Computed values

Crystal  Space group  Functional  Remark  net magnetic moment μ [μ_B/atom]
cubic ScRe  Pm-3m  r2SCAN  -  0.00
Mo2TcO8  C2/m  HSE06+D3  -  0.00
betaII-lithium cobalt orthosilicate  -  PBE  -  0.00
TiO  P-62m  r2SCAN  -  0.00
NbMn6Ir6  Cmcm  r2SCAN  -  0.00
Cs2OsF6  P-3m1  r2SCAN  the magnetic order is undecided  0.00
Cs2SnI3Br3  R3m  r²SCAN+rVV10  -  0.00
monoclinic Te2Cl (ditellurium chloride)  Cm  r²SCAN+rVV10  -  0.00